{"formula": "alpha-As2Se3", "case": "W at an interstitial site", "xc": "DD-RSH-CAM", "remark": "a lower state may be missing; spin-orbit coupling matters here, and is left out; less sure for a partly filled d or f shell; this method missed its lab check", "(0/1+) thermodynamic transition level above the valence band edge [eV]": 1.03, "(0/1+) thermodynamic transition level below the conduction band edge [eV]": 1.16, "(2-/0) thermodynamic transition level above the valence band edge [eV]": 1.65, "(2-/0) thermodynamic transition level below the conduction band edge [eV]": 0.54}
{"formula": "single Al adatom at a close-packed step on the Mo(110) surface", "xc": "PBEsol", "remark": "the same calculation in r2SCAN+rVV10 missed its lab check on metal adatoms", "energy change on adsorbing a free atom at the step's foot (negative if bound) [eV]": -5.025}
{"formula": "gas-phase dissociation InMe(NCO) → InMe + NCO", "xc": "CCSD(T)//ωB97X-D3(BJ)", "remark": "not checked against measurements", "bond dissociation energy at 0 K [eV]": 2.57}
{"formula": "short-circuited capacitor of tetragonal P4mm BaTiO3(001) with Co-terminated CoAl(001) electrodes", "case": "17 cation layers, TiO2-terminated, CsCl-type CoAl strained to match the film, abrupt interfaces, single domain, layers numbered from the interface the polarization points away from", "xc": "r2SCAN+rVV10", "remark": "not checked against measurements", "mean net Bader charge on the cations of cation layer 1 [e]": 2.14, "mean net Bader charge on the cations of cation layer 2 [e]": 1.57, "mean net Bader charge on the cations of cation layer 3 [e]": 2.30, "mean net Bader charge on the cations of cation layer 4 [e]": 1.56, "mean net Bader charge on the cations of cation layer 5 [e]": 2.30, "mean net Bader charge on the cations of cation layer 6 [e]": 1.56}
{"formula": "the reaction CH2CHCH2* → CH2CHCH* + H* on Al/Ni-terminated NiAl(110)", "xc": "optB88-vdW//rev-vdW-DF2", "remark": "the same calculation in rev-vdW-DF2 missed its lab check", "reaction barrier measured from the adsorbed reactant [eV]": 0.97}
{"formula": "silicon-doped HfO2 in the polar Pca2_1 phase, Si on 6.25% of cation sites", "case": "in-plane lattice fixed to the polar phase's (001) plane at +1% biaxial strain, most stable orientation of this phase, one Hf30Si2O64 special quasirandom structure", "xc": "HSE06 on r2SCAN+rVV10 geometries", "remark": "not checked against measurements; the polar phase is strongly distorted", "highest occupied state relative to that of the polar Pca2_1 film (anion alignment) [eV]": -0.05, "ΔE_C relative to the polar Pca21 film (aligned at the anions) [eV]": -0.02}
{"formula": "Ru(0001) slab with H adatoms in threefold fcc sites at full monolayer coverage", "case": "N atom (in C10H31N5Ta, which has no bond to the surface; bonded to 2 C and Ta; N-C 1.44 to 1.45 Å, N-Ta 2.02 Å) of reacted Ta(NMe2)5 (turned into C10H31N5Ta (with H from the slab, with no bond to the surface)), θ = 0.99 nm⁻²", "xc": "r2SCAN ΔSCF on r2SCAN+rVV10 geometries", "remark": "not checked against measurements; other products may be lower; the hole is probably overscreened in this small cell; a charge-transfer final state, so the main line may lie higher", "N 1s core-level shift (CLS) referenced to the average of the distinct N sites bonded to 2 C and Ta in a free Ta(NMe2)5 molecule, with the adsorbate-free substrate's work function added [eV]": 1.65, "final-state (screening) part of the N 1s shift (relative to N bonded to 2 C and Ta in gaseous Ta(NMe2)5, the mean over its unlike such atoms, after adding the adsorbate-free surface's work function) [eV]": -1.17}
{"formula": "hydrogenated amorphous silicon carbonitride (SiCN:H) with 39% H (modelled as Si36N22C28H54)", "case": "reaction Si-C + HCl → Si-Cl + H-C of one molecule with one Si-C bond, at one 1.85 Å bond picked as typical, with the attacked Si bonded to 1 H, 1 N and 2 C, and the leaving C to 1 H and 3 Si at angles of 106°, 110° and 116° to the bond, in the product", "xc": "r2SCAN+rVV10", "remark": "the glass is a bond-switching model", "r(Si_attacked–C_leaving) [Å]": 2.78, "r(Si_attacked–Cl_molecule) [Å]": 2.11, "distance between the Cl of the molecule and the transferred H [Å]": 4.05, "leaving C–transferred H separation [Å]": 1.08}
{"formula": "4-atom Pt nanocluster on adsorbate-free beta-Si3N4(0001)", "case": "most favorable adsorption geometry found, cluster unreacted with the surface", "xc": "rev-vdW-DF2", "remark": "the same calculation in r2SCAN+rVV10 missed its lab check; the surface is metastable, as it has a lower form", "per-atom dissociation energy of the supported cluster into isolated adatoms [eV]": 0.05, "E_detach (one atom to an isolated adatom) [eV]": -0.41, "E_f/atom, referenced to the bulk metal [eV]": 0.32, "fragmentation energy into adsorbed clusters of 2 and 2 atoms [eV]": -0.55}
{"formula": "hydroxylated anatase TiO2(001) slab with 4.7 terminally bound OH per nm² of surface", "case": "F atom (in C2F3O2; bonded to C; one of 3 alike) of the adsorbed product of the step OH* + CF3COOH → O2CCF3* + H2O, θ = 0.78 nm⁻²", "xc": "r2SCAN on r2SCAN+rVV10 geometries", "remark": "the real surface's full reconstruction is left out; the product may have lower forms", "Bader charge on F in the ground state [e]": -0.66, "net Bader charge of the core-ionized fluorine atom, core-hole charge included [e]": 0.08, "adsorbate Bader electron gain in the core-hole state (overstates charge transfer)": 0.13}
{"formula": "(100) HfF4 surface", "case": "reaction Hf(py)2* + 4 F* → Hf vacancy + HfF4(py)2(g) (py = pyridine) at a top Hf atom (originally bonded to 6 F), in-plane supercell area: 1.52 nm2", "xc": "RPBE//r2SCAN+rVV10", "remark": "not checked against measurements; a state may be metastable", "desorption energy of the volatile etch product [eV]": 0.08}
{"formula": "InGaZnO4 (amorphous, low density, 5.24 g/cm³)", "case": "H atom (neighbours Zn at 1.62 Å (which has 4 O), In at 2.23 Å (4 O); nearest O at 2.76 and 2.97 Å) at an O vacancy holding one H (charge 0; as H on metal; the missing O was bonded to 1 In, 1 Ga and 1 Zn; nearest metals Zn at 1.9 Å, In at 2.3 Å, Ga at 3.2 Å, In at 3.7 Å and In at 3.8 Å)", "xc": "LAK on r2SCAN geometries", "remark": "a learned potential made the glass; it may ionize in a larger cell; this form is never the stable one in HSE06", "s-projected atomic spin population (PAW sphere) [electrons]": 0.007}